Formula  Space group  System  Functional  Closest Nb···Nb contact [Å]  Minimum Nb–Si nearest-neighbor distance [Å]  Closest Si···Si contact [Å]
NbSi₂  No. 180  site-exchange disorder, long-range order parameter S = 0.76, with 1 fully ordered and 0 fully disordered  PBEsol  2.65  2.45  2.32